Calculated properties

Crystal & Symmetry & System & Theory & Formation enthalpy [eV] \\
\hline
Ag4 Au1 Pd1 & C2/m, No. 12 & neutral Ag vacancy (next to 7 Ag, 2 Au and 3 Pd), 36-atom simulation cell, with respect to the elemental phases & r2SCAN meta-GGA & 0.92 \\